{"compound": "Au2 Bi1 In1", "space_group": "Pm", "method": "BEEF-vdW", "density of states within about 0.4 eV of the Fermi energy [states/eV per atom]": 0.389}
{"compound": "AlB2-type ScB₂", "method": "optB88-vdW", "density of states within about 0.4 eV of the Fermi energy [states/eV per atom]": 0.299}
{"compound": "TaNb2ReS8", "space_group": "Imm2", "system": "P substituting for S (site 3 of 4), 1 in 16", "method": "DFT-r2SCAN", "density of states within about 0.4 eV of the Fermi energy [states/eV per atom]": 0.373}
{"compound": "Ti3Ta3Si4", "space_group": "C2", "system": "Sb substituting for Si (site 3 of 3), 1 in 12", "method": "DFT-PBEsol", "density of states within about 0.4 eV of the Fermi energy [states/eV per atom]": 0.387}
{"compound": "CaLaAgSi3", "space_group": "Fmmm", "system": "Zn substituting for Si (site 1 of 2), 1 in 12", "method": "DFT-PBEsol", "density of states within about 0.4 eV of the Fermi energy [states/eV per atom]": 0.372}
{"compound": "Sn1 Zr2", "space_group": "Pnma", "system": "neutral Zr vacancy (V_Zr) (site 1 of 2), supercell size: 24 atoms", "method": "WC", "density of states within about 0.4 eV of the Fermi energy [states/eV per atom]": 0.920}
{"compound": "AgCu4Sn", "space_group": "F-43m", "system": "neutral Ag vacancy, 24-atom cell", "method": "DFT-PBEsol", "density of states within about 0.4 eV of the Fermi energy [states/eV per atom]": 0.395}
{"compound": "Fe1 Ni1 Rh4 S8", "space_group": "F4̄3m", "method": "DFT-r2SCAN", "density of states within about 0.4 eV of the Fermi energy [states/eV per atom]": 0.540, "excess enthalpy over a mechanical mixture of Fd3̄m FeRh₂S₄ and Fd3̄m NiRh₂S₄ [meV per atom]": -7.526}